Compound, Symmetry, Case, Theory, Remark, Fault energy [mJ/m²]
Ge, Fd-3m, (111) coherent twin boundary, r2SCAN with an RPA correction, not checked against measurements, 29.4
AlAs, F-43m, "(111) coherent twin boundary, rotation twin, 2% biaxial tensile strain in the plane", r²SCAN, not checked against measurements, 17.2